{"compound": "IrLa₂Ge₃", "space_group": "Pmm2", "method": "r2SCAN", "computed band gap with spin-orbit coupling [eV]": 0.00}
{"compound": "Zn₃Au₆Ag", "space_group": "P2₁/m", "method": "r2SCAN", "computed band gap with spin-orbit coupling [eV]": 0.00}
{"compound": "Y5GaTe4", "space_group": "I4/m", "method": "HSE06", "computed band gap with spin-orbit coupling [eV]": 0.00}
{"compound": "PtY₄Te₃", "space_group": "Cmmm", "method": "r2SCAN+rVV10", "computed band gap with spin-orbit coupling [eV]": 0.00}
{"compound": "Pd₄HfMg₃", "space_group": "I4/mmm", "method": "r2SCAN", "computed band gap with spin-orbit coupling [eV]": 0.00}
{"compound": "Heusler BiPd₂Y", "method": "r2SCAN", "computed band gap with spin-orbit coupling [eV]": 0.00}
{"compound": "Sr6Au5Sn", "space_group": "Immm", "method": "r2SCAN", "computed band gap with spin-orbit coupling [eV]": 0.00}
{"compound": "ScWMo2", "space_group": "Imm2", "method": "r2SCAN", "computed band gap with spin-orbit coupling [eV]": 0.00}
{"compound": "PaLa₂K₃Se₆", "space_group": "C2/m", "method": "r2SCAN+rVV10", "computed band gap with spin-orbit coupling [eV]": 0.00}
{"compound": "Mg5Sn4Bi", "space_group": "P4/mmm", "method": "r2SCAN", "computed band gap with spin-orbit coupling [eV]": 0.00}
{"compound": "InMgYGe₂", "space_group": "P3m1", "method": "HSE06", "computed band gap with spin-orbit coupling [eV]": 0.00}
{"compound": "AuPd₆Cr", "space_group": "P4/mmm", "method": "r2SCAN", "computed band gap with spin-orbit coupling [eV]": 0.00}
{"compound": "Mo₆SnSe₈", "space_group": "R3̄", "method": "HSE06", "computed band gap with spin-orbit coupling [eV]": 0.00, "experiment": "band gap 0 eV (PbMo6S8 type, a metal, no gap)"}
{"compound": "W₅V₆Nb", "space_group": "Immm", "method": "r2SCAN", "computed band gap with spin-orbit coupling [eV]": 0.00}
{"compound": "Pu₃ScTl₄S₈", "space_group": "R3̄m", "method": "r2SCAN+rVV10", "computed band gap with spin-orbit coupling [eV]": 0.55}
{"compound": "Hf2Pd9Ga", "space_group": "P4/mmm", "method": "r2SCAN", "computed band gap with spin-orbit coupling [eV]": 0.00}
{"compound": "Ba₄Sb₃", "space_group": "I4̄3d", "method": "r2SCAN+rVV10", "computed band gap with spin-orbit coupling [eV]": 0.00}
{"compound": "Mo₂W₆V₃", "space_group": "C2/m", "method": "r2SCAN", "computed band gap with spin-orbit coupling [eV]": 0.00}
{"compound": "Ir₄RhTa₅", "space_group": "P4/mmm", "method": "r2SCAN", "computed band gap with spin-orbit coupling [eV]": 0.00}
{"compound": "Sn₂GaSb", "space_group": "I4̄2d", "method": "HSE06", "computed band gap with spin-orbit coupling [eV]": 0.00}
{"compound": "AuSc₄C₂P", "space_group": "P6̄m2", "method": "r2SCAN", "computed band gap with spin-orbit coupling [eV]": 0.00}
{"compound": "Zn₂Pt₈V", "space_group": "C2/m", "method": "r2SCAN", "computed band gap with spin-orbit coupling [eV]": 0.00}
{"compound": "ordered PbZr₀.₂₅Ti₀.₇₅O₃", "space_group": "I4mm", "method": "HSE06", "computed band gap with spin-orbit coupling [eV]": 3.24}
{"compound": "Au₁₇Sc₂", "space_group": "R3̄m", "method": "r2SCAN", "computed band gap with spin-orbit coupling [eV]": 0.00}